Simulation summary

baddeleyite-type hafnium oxide, tungsten–yttrium complex (W_Hf–Y_Hf), charge -1, spin 1, about C1 symmetry, nucleus: Hf with 7 O at 2.05 to 2.25 Å, 3.41 Å from the atom with the most spin by PBEsol on HSE06 geometries → spin density integrated over the atom's Voronoi cell 0.009 electrons
zinc-blende GaAs (F-43m), Pt on Ga's site, charge 0, spin 3/2, about Td symmetry, nucleus: Ga with 4 As at 2.45 to 2.46 Å, 6.92 Å from the atom with the most spin, mean of 12 alike by DD-PBE0 on HSE06 geometries (remark: the ground state is unsure) → spin density integrated over the atom's Voronoi cell 0.002 electrons
monoclinic ZrO2 (P21/c), C on O's site next to Cl on O's site, charge -2, spin 1/2, on the O site with 4 Zr at a mean 2.21 Å and the O site with 3 Zr at a mean 2.09 Å, about C1 symmetry, nucleus: Zr with 7 O at 2.06 to 2.28 Å, 3.11 Å from the atom with the most spin by HSE → spin density integrated over the atom's Voronoi cell 0.181 electrons, s contribution to the site's PAW-sphere spin magnetisation 0.011 electrons, N_p↑ − N_p↓ in the atom's PAW sphere 0.001 electrons, N_d↑ − N_d↓ in the atom's PAW sphere 0.126 electrons, f component of the site's PAW-sphere spin magnetisation 0.001 electrons
HZO (Pc, no. 7), aluminum–tungsten complex (Al_Zr–W_Hf), polar orthorhombic phase, Hf and Zr in alternate (001) planes, charge +2, spin 1/2, about C1 symmetry, nucleus: W with 7 O at 1.83 to 2.20 Å, part of the defect, 3.27 Å from the atom with the most spin by r²SCAN on HSE06 geometries → spin density integrated over the atom's Voronoi cell -0.002 electrons